Calculated properties

| compound | system | functional | remark | surface stress along the cell's 5.04 Å edge (positive if tensile) [N/m] | surface stress perpendicular to the cell's 5.04 Å edge (positive if tensile) [N/m] | magnitude of the shear surface stress along the cell's 5.04 Å edge [N/m] |
|---|---|---|---|---|---|---|
| polar o-phase (Pca21) Hf$_{0.5}$Zr$_{0.5}$O$_{2}$ (100) film with 6 layers of metal ions and vacuum on both sides | polar axis c, Hf and Zr in alternate planes, with 1 NH3 taken up on each face per 26 Å² cell | r2SCAN+rVV10 | not checked against measurements | -1.34 | -1.13 | 1.74 |
| a free-standing (110) film of 8 cation layers cut from polar orthorhombic (Pca21) HfO2 | polar axis c, with 1 × (3 O replaced by 2 N) on each face per 36 Å² cell | r2SCAN+rVV10 | not checked against measurements | -3.45 | 3.50 | 0.01 |